{"compound": "monoclinic MoS2Se2W", "space_group": "Pm, #6", "system": "+3% biaxial strain in the (001) plane", "method": "rev-vdW-DF2", "remark": "doubtful", "mean electron mass [m_e]": 0.57}
{"compound": "PbHgSeTe", "space_group": "P3m1", "method": "LDA", "remark": "doubtful: the gap is so narrow that the bands may be crossed or inverted", "calculated smallest direct gap [eV]": 0.411}
{"compound": "hexagonal STeW", "space_group": "P-6m2, #187", "method": "MACE-MPA-0 (machine-learned potential)", "remark": "doubtful: it includes the strain energy of another functional's geometry", "energy of formation [eV/atom]": -0.37}
{"compound": "orthorhombic CoLaO4Sr", "space_group": "Cmcm, #63", "method": "PBE", "remark": "doubtful", "largest spin moment on one atom [μB]": 1.049}